DFT results

Formula; Space group; System; Functional; Incompressibility [GPa]
CrO4Sm; I41/amd, no. 141; -; DFT (PBE); 118
CoGe2O6Rb; P63/mcm, no. 193; without spin polarization; r2SCAN+rVV10; 82
B33 NiZr; -; -; DFT (PBE); 139
AlCOSc; R-3m, no. 166; -; r2SCAN meta-GGA; 185
KPPd2; P4/nmm, no. 129; -; r2SCAN meta-GGA; 37
B2SeSi5; I-42m, no. 121; -; DFT (PBE); 102
B6RuSc2; Cmmm, no. 65; -; DFT (PBE); 219
EuH6Mg2; P4/mmm, no. 123; -; r2SCAN meta-GGA; 45